Calculated properties

When Ge (Fd-3m) with As on 1.85% of the Ge sites (8.1×10²⁰ cm⁻³) (periodic array of neutral dopants, at the undoped r2SCAN lattice, no spin-orbit coupling, conduction band edge taken at L) is calculated with LAK on r2SCAN geometries (remark: the same calculation in HSE06 missed its lab check; the sampled k-points may miss some valleys), the optical bandgap increase of the undoped host with as many excess electrons in a homogeneous neutralizing background is 0.386 eV, the optical mass m_opt with the donors replaced by host atoms and jellium at the same free-electron count is 0.188 m0 and the unscreened plasma frequency of the undoped host with the same number of electrons in a jellium background is 2.44 eV.
We ran DFT (r2SCAN) on GaN:Se (P6₃mc) with [Se] = 6.1×10²⁰ cm⁻³ (1.39% of N sites) (periodic neutral impurities, r2SCAN lattice of the undoped host, spin-orbit coupling neglected) (remark: the same calculation in HSE06 missed its lab check) and found that its rigid-band blue shift of the absorption edge of the undoped host at the same electron density is 1.088 eV, its electron effective mass from the plasma frequency (undoped host, rigid bands, same n) is 0.370 m0 and its unscreened Drude plasma frequency of the pure host with equivalent rigid-band electron doping is 1.51 eV.
When rhombohedral InGaZnO4 (R3m) with La substituting for 25% of the Zn (3.1×10²¹ dopants per cm³) (Ga and Zn on separate crystal planes, periodically arranged neutral dopants, cell fixed to the undoped r2SCAN one, spin-orbit interaction omitted) is calculated with TASK on r2SCAN geometries (remark: the same calculation in HSE06 missed its lab check), the rigid-band blue shift of the absorption edge of the undoped host at the same electron density is 1.906 eV, the electron effective mass from the plasma frequency (undoped host, rigid bands, same n) is 0.655 m0 and the unscreened Drude plasma frequency of the pure host with equivalent rigid-band electron doping is 2.54 eV.
When Be-doped GaAs (F-43m, 8.1×10²⁰ cm⁻³, 3.7% of Ga sites substituted) (periodic neutral impurities, r2SCAN lattice of the undoped host, spin-orbit coupling neglected) is calculated with LAK on r2SCAN geometries (remark: the same calculation in HSE06 missed its lab check), the optical band gap widening is 0.460 eV, the optical effective mass of holes m*_opt is 0.437 m0 and the unscreened plasma energy ħω_p is 1.60 eV.
We ran LAK on r2SCAN geometries on GaAs (F-43m) with 6.25% of the As atoms replaced by Ge (1.4×10²¹ cm⁻³) (periodic neutral impurities, r2SCAN lattice of the undoped host, spin-orbit coupling neglected) (remark: the same calculation in HSE06 missed its lab check) and found that its optical band gap widening is 0.511 eV, its optical effective mass of holes m*_opt is 0.439 m0 and its unscreened plasma energy ħω_p is 2.08 eV.
We ran DFT (r2SCAN) on bulk ZnO (P63mc) in which scandium occupies 6.25% of the zinc positions (impurity density 2.6×10²¹ cm⁻³) (periodic neutral impurities, r2SCAN lattice of the undoped host, spin-orbit coupling neglected) (remark: the same calculation in HSE06 missed its lab check) and found that its rigid-band blue shift of the absorption edge of the undoped host at the same electron density is 1.998 eV, its electron effective mass from the plasma frequency (undoped host, rigid bands, same n) is 0.584 m0 and its unscreened Drude plasma frequency of the pure host with equivalent rigid-band electron doping is 2.50 eV.
We ran DFT (r2SCAN) on InGaZnO4 (R3m) with Hf on 11.1% of the In sites (1.4×10²¹ cm⁻³) (crystal with Ga and Zn in separate layers, periodic array of neutral dopants, at the undoped r2SCAN lattice, site symmetry m, no spin-orbit coupling) (remark: the same calculation in HSE06 missed its lab check; another form is close in energy, and other methods may prefer it) and found that its rigid-band blue shift of the absorption edge of the undoped host at the same electron density is 1.350 eV, its electron effective mass from the plasma frequency (undoped host, rigid bands, same n) is 0.467 m0 and its unscreened Drude plasma frequency of the pure host with equivalent rigid-band electron doping is 2.01 eV.
We ran LAK on r2SCAN geometries on Mg-doped InAs (F-43m, 5.6×10²⁰ cm⁻³, 3.12% of In sites substituted) (neutral dopant repeated periodically, cell clamped at the dopant-free r2SCAN+rVV10 lattice, SO coupling ignored) (remark: the same calculation in HSE06 missed its lab check) and found that its Burstein–Moss shift of the undoped host at the same hole concentration in the rigid-band approximation is 0.353 eV, its optical m* (undoped host, RBA, same hole density p) is 0.490 m0 and its unscreened plasma frequency ħω_p (rigid-band model of the undoped host, same hole density) is 1.25 eV.
We ran DFT (r2SCAN) on bismuth-doped germanium (Fd-3m) with a substitutional dopant concentration of 8.1×10²⁰ cm⁻³ (1.85 at.%) (neutral dopants in a periodic supercell, undoped r2SCAN lattice parameters, without SOC, CBM taken at L) (remark: the same calculation in HSE06 missed its lab check) and found that its rigid-band blue shift of the absorption edge of the undoped host at the same electron density is 0.525 eV, its electron effective mass from the plasma frequency (undoped host, rigid bands, same n) is 0.176 m0 and its unscreened Drude plasma frequency of the pure host with equivalent rigid-band electron doping is 2.52 eV.
We ran LAK on r2SCAN geometries on Cd-doped InP (F-43m, 6.1×10²⁰ cm⁻³, 3.12% of In sites substituted) (neutral dopant repeated periodically, cell clamped at the dopant-free r2SCAN+rVV10 lattice, SO coupling ignored) (remark: the same calculation in HSE06 missed its lab check) and found that its Burstein–Moss shift of the undoped host at the same hole concentration in the rigid-band approximation is 0.315 eV, its optical m* (undoped host, RBA, same hole density p) is 0.551 m0 and its unscreened plasma frequency ħω_p (rigid-band model of the undoped host, same hole density) is 1.24 eV.
When the P42/mnm phase of SnO2 containing 1.7×10²¹ antimony atoms per cm³ in place of 6.25% of its tin atoms (periodic neutral impurities, r2SCAN lattice of the undoped host, spin-orbit coupling neglected) is calculated with HSE06 on r2SCAN geometries (remark: this method missed its lab check), the rigid-band blue shift of the absorption edge of the undoped host at the same electron density is 1.856 eV, the electron effective mass from the plasma frequency (undoped host, rigid bands, same n) is 0.430 m0 and the unscreened Drude plasma frequency of the pure host with equivalent rigid-band electron doping is 2.35 eV.
When rhombohedral InGaZnO4 (R3m) with Sb substituting for 11.1% of the Zn (1.4×10²¹ dopants per cm³) (Ga and Zn on separate crystal planes, periodically arranged neutral dopants, cell fixed to the undoped r2SCAN one, spin-orbit interaction omitted) is calculated with LAK on r2SCAN geometries (remark: the same calculation in HSE06 missed its lab check), the rigid-band blue shift of the absorption edge of the undoped host at the same electron density is 1.323 eV, the electron effective mass from the plasma frequency (undoped host, rigid bands, same n) is 0.466 m0 and the unscreened Drude plasma frequency of the pure host with equivalent rigid-band electron doping is 2.01 eV.